Computed values

hybrid DFT (HSE06) predicts that the gallium vacancy neighboring gallium-site tin in hexagonal GaN (charge +1, spin 3/2, about Cs symmetry, nucleus: Ga with 4 N at 1.93 to 1.95 Å, 1.93 Å from the atom with the most spin, mean of 2 alike, the higher in isotropic coupling's size of 2 such) (remark: the ground state is unsure) has a quadrupole coupling eQVzz/h of ⁶⁹Ga of 9.45 MHz, a field-gradient asymmetry η of 0.34, a net spin on the atom (in its Voronoi cell) of -0.005 electrons, a net s spin on the atom (in its PAW sphere) of -0.006 electrons, a net p spin on the atom (in its PAW sphere) of -0.011 electrons and a net d spin on the atom (in its PAW sphere) of 0.009 electrons.